At the r2SCAN+rVV10 level, tricarbonyl(1,3-cyclohexadiene)ruthenium adsorbed on bare Mo(110) (0.89 intact molecules per nm²) (remark: this method missed its lab check) shows an adsorption energy, defined as E(adsorbate/surface) − E(surface) − E(free adsorbate) of -5.62 eV. According to rev-vdW-DF2//r2SCAN+rVV10, HNMe2 adsorbed on Si(100)-(2×1), with one F on each dimer atom (0.85 intact molecules per nm²) (remark: not checked against measurements) has an adsorption energy, defined as E(adsorbate/surface) − E(surface) − E(free adsorbate) of -0.70 eV. According to rev-vdW-DF2//r2SCAN+rVV10, MeOH adsorbed on hydroxylated hexagonal La2O3(0001), with 10.0 OH per nm² (0.83 intact molecules per nm²) (remark: not checked against measurements; one of several forms of this termination; the surface is metastable, as it has a lower form; a bond of the surface opens) has an adsorption energy, defined as E(adsorbate/surface) − E(surface) − E(free adsorbate) of -0.96 eV. According to ωB97M-V//r2SCAN+rVV10, MeOH adsorbed on bare amorphous InGaZnO4 (0.86 intact molecules per nm²) (remark: not checked against measurements; one small patch, and a learned potential made the glass) has an adsorption energy, defined as E(adsorbate/surface) − E(surface) − E(free adsorbate) of -1.53 eV. At the vdW-DF2 level, ZrCp(NMe2)3 adsorbed on bare RuAl(110) (1.00 intact molecules per nm²) (remark: the same calculation in r2SCAN+rVV10 missed its lab check) shows an adsorption energy, defined as E(adsorbate/surface) − E(surface) − E(free adsorbate) of -1.07 eV. At the rev-vdW-DF2//r2SCAN+rVV10 level, acetic acid adsorbed on fluorinated wurtzite ZnO(10-10), with 11.9 F per nm² (coverage 0.75 per nm², intact) (remark: not checked against measurements; the surface is metastable, as it has a lower form) shows an adsorption energy, defined as E(adsorbate/surface) − E(surface) − E(free adsorbate) of -1.05 eV. According to RPBE-D3//r2SCAN+rVV10, MeSO3H adsorbed on hydroxylated monoclinic ZrO2(-111), with 4.5 bridging OH per nm² (0.75 intact molecules per nm²) (remark: not checked against measurements; at best metastable, as a reacted form is lower in r2SCAN+rVV10; a bond of the surface opens) has an adsorption energy, defined as E(adsorbate/surface) − E(surface) − E(free adsorbate) of -1.07 eV. At the rev-vdW-DF2//r2SCAN+rVV10 level, WF6 adsorbed on the β-Si3N4(0001) surface bearing 6.0 F and 6.0 NH groups per nm² (0.67 intact molecules per nm²) (remark: not checked against measurements) shows an adsorption energy, defined as E(adsorbate/surface) − E(surface) − E(free adsorbate) of -0.26 eV.